Formula, Symmetry, System, Theory, Remark, Result, lab value
InPt5As, P4/mmm, "Hg replacing In, 1 in 4", PBE, -, substitution energy 1.58 eV, -
CdCl2, -, sheet, PBEsol+D3, -, theoretical widest gap near the Fermi level 3.975 eV; theoretical gap between filled and empty levels 3.975 eV, -
FeB-type titanium monosilicide, Pnma, "(0 1 0)-oriented surface, 7.2 Å film", PBEsol, -, work function 4.01 eV, -
Co2CaGe2, I4/mmm, "(1 0 1)-oriented surface, 3.7 Å film", optB86b-vdW, doubtful: it includes the strain energy of another functional's geometry, surface energy 1.64 J/m², -
PtSeTe, P3m1, -, PBE, -, lattice constant a 3.949 Å; lattice constant c 5.183 Å; density 9.529 g/cm³; mean distance to the nearest neighbour 2.627 Å; shortest distance between two atoms 2.606 Å, -
NiCoSi, Pnma, "(0 1 0)-oriented surface, 7.3 Å film", PBEsol, -, surface energy 2.63 J/m², -
CdO, F-43m, "(110) surface, 7.2 Å film", r2SCAN, -, ionization energy 5.89 eV, -
Nb2TaCN2, P3m1, "Mo replacing Nb (next to 6 N), 1 in 8", LDA, doubtful: it includes the strain energy of another functional's geometry, substitution energy 0.90 eV, -
Al4P2AsSb, R3m, "(11-20)-oriented surface, 8.0 Å film", HSEsol, -, ionization energy 5.61 eV, -
MnBaGe, P4/nmm, -, rev-vdW-DF2, doubtful: this method may have relaxed the cell to another structure than the given one, magnetic moment 0.73 μB per atom, -
CoSBr, Pmmn, "sheet, 2 layers", r2SCAN, -, theoretical smallest direct gap 0.156 eV, -
wurtzite cadmium(II) sulfide, -, "(11-20)-oriented surface, 4.1 Å film", PBE0@PBE, -, ionization energy 7.18 eV, CdS (P63mc): ionisation energy 7.21 eV
Ge3SSeTe, P3m1, -, PBE, doubtful: it includes the strain energy of another functional's geometry, formation energy -0.14 eV per atom, -
ordered In0.5Ga0.5S, R3m, "Cd replacing Ga, 1 in 7", PBE+D3(BJ), -, substitution energy 0.81 eV, -
ZnCs6Se4, P6_3mc, -, PBE, -, formation energy -1.06 eV per atom, -
zinc-blende aluminium arsenide, -, -, HSE06, -, theoretical band gap 2.18 eV, "band gap 2.2 eV (zinc blende, 300 K)"
TiS, P63/mmc, "(10-10) surface, 8.5 Å film", PBE, -, surface energy 1.07 J/m², -
GaTlTeS, R3m, -, PBE+D3(BJ), -, volume 27.9 Å³ per atom, -
gamma-CuTi-type AgZr, -, "(0 0 1)-oriented surface, 19.6 Å film", PBEsol, -, density of states within about 0.2 eV of the Fermi level 0.900 states/eV per atom, -
GaInCdSe4, I-4, -, PBEsol, -, formation energy -0.56 eV per atom, -
alpha-WB, I41/amd, -, PBEsol, -, density of states within about 0.4 eV of the Fermi level 0.309 states/eV per atom, -
Zr3Si3N8, R3, "neutral N vacancy defect (next to 3 Si), 28-atom cell", r2SCAN, -, net spin moment of the cell 0.999 μB; largest spin moment on one atom 0.083 μB, -
GaInSc2O6, Cm, -, PBE0+D3(BJ)-ATM, -, theoretical widest gap near the Fermi level 5.842 eV; theoretical gap between filled and empty levels 5.842 eV, -
ordered Hf0.5Zr0.5Se2, C2/m, "two-dimensional crystal, 1 layer", PBE0@PBE, -, ionization energy 6.26 eV, -
ordered Ge0.1Si0.9, Cm, "neutral Si vacancy defect (site 1 of 9), 30-atom cell, Ge-rich", SevenNet-0 (machine-learned potential), -, formation energy 1.36 eV, -
ordered InSb0.75As0.25, P-43m, -, PBE, -, density 5.371 g/cm³; mean distance to the nearest neighbour 2.779 Å; lattice constant a 6.527 Å; mean distance from Sb to its 4 nearest neighbours 2.860 Å, -
anatase-type zirconium oxide, I4_1/amd, "(1 1 0)-oriented surface, 4.2 Å film", revPBE, doubtful: it includes the strain energy of another functional's geometry, surface energy 1.63 J/m², "ZrO2 (monoclinic, P21/c): mean surface energy 1.9 J/m² (surface enthalpy, derived from calorimetric data)"
GaTe, -, "neutral Te vacancy in a sheet, 36-atom cell, Ga-rich", PET-OMat-S (machine-learned potential), -, formation energy 1.69 eV, -
ordered AlW0.5Mo1.5, P2/m, -, EAM (force field), -, volume 16.4 Å³ per atom, -
ordered Mg2Si0.5Ge0.5, R-3m, "(11-20)-oriented surface, 9.0 Å film", MS2, -, ionization energy 3.94 eV, -
ordered W0.5Mo0.5, Cmmm, "(0 1 0)-oriented surface, 9.0 Å film", PW91, -, theoretical band gap 0.00 eV, -
Na4HF3, Pm-3m, -, r2SCAN+D3(BJ), -, formation energy -2.31 eV per atom, -